When Cu substituting for Mn (12-fold site) in Mn23C6 (Fm-3m) (1 in 23) is calculated with optPBE-vdW (remark: doubtful), the D(E) averaged from about 0.4 eV below to about 0.4 eV above EF is 1.032 states/eV per atom, the near-EF spin polarization is 6.44 %, the total magnetization of the cell is 12.31 μ_B and the maximum local spin moment is 2.403 μ_B.

We ran r2SCAN+SOC on Sn_Si (5-fold site) in SrPdSi3 (#107) (1 in 27) and found that its D(E) averaged from about 0.4 eV below to about 0.4 eV above EF is 0.316 states/eV per atom.

We ran DFT (r2SCAN) on Co substituting for Ni (5-fold site) in La2Ni3ZnSi4 (C222) (1 in 9) and found that its D(E) averaged from about 0.4 eV below to about 0.4 eV above EF is 0.436 states/eV per atom.

We ran DFT-PBEsol on As_Ge (8-fold site) in Y4Ni2SnGe4 (#2) (1 in 12) and found that its D(E) averaged from about 0.4 eV below to about 0.4 eV above EF is 0.464 states/eV per atom.